## an O vacancy with added H near the interface of amorphous Al2O3 on amorphous SiO2, 5.2 Å into the amorphous Al2O3 from interface 1
HSE results
remark: one site in one model; a metastable level; the glass itself may hold the carrier; this method missed its lab check
ε(0/-1) − E$_{VBM}$, a-Al$_{2}$O$_{3}$: 4.69 eV